Simulation summary

BaSrB2S5 (P1) by rSCAN (remark: doubtful: it includes the strain energy of another functional's geometry) => enthalpy of mixing ΔH_mix from the P1 end members Sr2B2S5 and Ba2B2S5 17.46 meV/atom